{"compound": "BiSb", "space_group": "R3m, no. 160", "method": "PBEsol", "G_VRH [GPa]": 23.04, "Young's modulus E in the Hill approximation [GPa]": 58.42, "elastic constant C11 [GPa]": 92.59, "elastic constant C12 [GPa]": 26.28, "elastic constant C13 [GPa]": 27.29, "elastic constant C33 [GPa]": 48.36}
{"compound": "Mg2In2Se3Te2", "space_group": "P-3m1, no. 164", "method": "PET-OMat-S+D3(BJ) (machine-learned potential)", "G_VRH [GPa]": 18.25, "Young's modulus E in the Hill approximation [GPa]": 46.86, "elastic constant C11 [GPa]": 65.53, "elastic constant C12 [GPa]": 31.43, "elastic constant C13 [GPa]": 18.35, "elastic constant C33 [GPa]": 60.20}
{"compound": "ZnAlNSe", "space_group": "R3m", "method": "r2SCAN", "G_VRH [GPa]": 57.65, "Young's modulus E in the Hill approximation [GPa]": 147.9, "elastic constant C11 [GPa]": 205.7, "elastic constant C12 [GPa]": 64.11, "elastic constant C13 [GPa]": 58.40, "elastic constant C33 [GPa]": 252.8}
{"compound": "RuAuNi4Si6", "space_group": "Pmm2", "method": "SevenNet-l3i5 (machine-learned potential)", "G_VRH [GPa]": 33.07, "Young's modulus E in the Hill approximation [GPa]": 92.64, "Poisson's ratio from the Hill-averaged bulk and shear moduli": 0.401, "polycrystalline longitudinal elastic wave velocity vl [km/s]": 5.077, "polycrystalline transverse sound velocity [km/s]": 2.069, "ΘD (elastic) [K]": 300.0}
{"compound": "CrFe3PtNi", "space_group": "Pm, no. 6", "method": "MACE-MPA-0 (machine-learned potential)", "G_VRH [GPa]": 45.79, "Young's modulus E in the Hill approximation [GPa]": 125.0, "Poisson's ratio from the Hill-averaged bulk and shear moduli": 0.365, "polycrystalline longitudinal elastic wave velocity vl [km/s]": 4.530, "polycrystalline transverse sound velocity [km/s]": 2.087, "ΘD (elastic) [K]": 302.0}
{"compound": "PrPtPdMg", "space_group": "P63mc, no. 186", "method": "PET-OMat-S (machine-learned potential)", "G_VRH [GPa]": 33.62, "Young's modulus E in the Hill approximation [GPa]": 89.33, "elastic constant C11 [GPa]": 134.2, "elastic constant C12 [GPa]": 68.46, "elastic constant C13 [GPa]": 64.60, "elastic constant C33 [GPa]": 119.7}
{"compound": "In4C2SSe", "space_group": "I-4, no. 82", "method": "PET-OMat-S+D3(BJ) (machine-learned potential)", "G_VRH [GPa]": 35.56, "Young's modulus E in the Hill approximation [GPa]": 92.38, "elastic constant C11 [GPa]": 110.4, "elastic constant C12 [GPa]": 60.68, "elastic constant C13 [GPa]": 61.23, "elastic constant C33 [GPa]": 101.9}
{"compound": "RhSnTe", "space_group": "P21/c, no. 14", "method": "PET-OMat-S (machine-learned potential)", "G_VRH [GPa]": 45.49, "Young's modulus E in the Hill approximation [GPa]": 117.0, "Poisson's ratio from the Hill-averaged bulk and shear moduli": 0.285, "polycrystalline longitudinal elastic wave velocity vl [km/s]": 4.251, "polycrystalline transverse sound velocity [km/s]": 2.330, "ΘD (elastic) [K]": 271.7}